formula  symmetry  system  functional  remark  result  expt.
triclinic TeSe  P1, No. 1  P1-type order, 33% pairs of dissimilar atoms  HSEsol  doubtful: the step to a band edge, which was taken from another method's bands, may not hold here  calculated band gap E_g 0.23 eV  Se0.5Te0.5 (alloy, P3121): optical gap 0.75 eV (approximate, nominal composition, optical absorption)
orthorhombic BaTiO3  Amm2, No. 38  -  HSE06 hybrid DFT  -  calculated minimum vertical band gap 4.404 eV  BaTiO3 (tetragonal, P4mm): smallest direct gap 3.05 eV (single crystal, 298 K, from k^2 extrapolation, optical absorption edge)
La2Sc2SnSi  I4mm  -  DFT (PBEsol)  -  cell length a 4.398 Å; c-axis length 16.31 Å; mass density 5.416 g/cm3; ⟨d_NN⟩ 3.011 Å; d_min(Sn–first shell) 3.041 Å; longest Sn–neighbour distance in the first coordination sphere 3.369 Å  -
trigonal SnTiS4  P3m1, No. 156  -  PBE+D3(BJ)  -  cell volume per atom 20.6 Å3/atom  -
tetragonal K3Mo2OBr10  I4/mmm, No. 139  -  MACE-MPA-0 (machine-learned potential)  -  cell volume per atom 33.4 Å3/atom  -
CaCr2Ge2O8  P-3c1  -  PBE+U  -  cell volume per atom 15.1 Å3/atom  -
Ga3AlIn2N6  P31m  +1.5% uniaxial strain along [1-100]  r2SCAN meta-GGA  -  hole effective mass m_h* harmonically averaged over directions 0.427 m_e; strain energy 2.095 meV atom⁻¹; uniaxial stress σ (positive in tension) 3.563 GPa  -
Bi4NO4Cl  C2/m  -  SevenNet-0 (machine-learned potential)  -  formation energy from the elements -0.83 eV atom⁻¹  -
trigonal Ta2VC3  P-3m1, No. 164  -  DFT (PBE)  -  cell length a 3.114 Å; c-axis length 7.528 Å; mass density 11.79 g/cm3; ⟨d_NN⟩ 2.178 Å; d_min(Ta–first shell) 2.200 Å; longest Ta–neighbour distance in the first coordination sphere 2.237 Å  -
tetragonal ZnGeSi2N4  I-4, No. 82  -  PET-OMat-S (machine-learned potential)  -  elastic modulus C11 250.6 GPa; elastic modulus C12 109.2 GPa; elastic modulus C13 136.2 GPa; elastic modulus C33 196.2 GPa; elastic modulus C44 -98.93 GPa  -
tetragonal CsGaF4  I-4m2, No. 119  -  r2SCAN meta-GGA  -  bulk elastic modulus 19 GPa  -
monoclinic ScInAlN3  Cm, No. 8  Cm-type order, 29% pairs of dissimilar atoms  DFT-LDA  -  formation energy from the elements -1.33 eV atom⁻¹  -